fluorinated wurtzite ZnO(10-10), with 11.9 F per nm², Cl atom (bonded to 2 Zn of the surface) of reacted AlMe2Cl (split into C2H6Al (on F, O and Zn) and Cl (on Zn)), coverage 0.75 per nm² by r2SCAN+rVV10 (remark: the surface is metastable, as it has a lower form; other products may be lower) → d_min(Cl_ads–Zn_surf) 2.29 Å, maximum Cl–Zn bond distance to the substrate 2.30 Å, z coordinate relative to the highest non-hydrogen atom of the slab without adsorbate 0.0 Å